We ran CCSD(T)//ωB97X-D3(BJ) on the gas-phase dissociative electron attachment e⁻ + BH2(OMe) → BH(OMe) + H⁻ (remark: not checked against measurements) and found that its thermodynamic energy threshold E<sub>thr</sub> at 0 K is 3.71 eV. When e + Al(SiH<sub>3</sub>)<sub>3</sub> → SiH<sub>3</sub> + Al(SiH<sub>3</sub>)<sub>2</sub>+ + 2e (dissociative ionization, gas phase) is calculated with PBE0-D3(BJ)//ωB97X-D3(BJ) (remark: not checked against measurements), the thermodynamic energy threshold E<sub>thr</sub> at 0 K is 9.21 eV.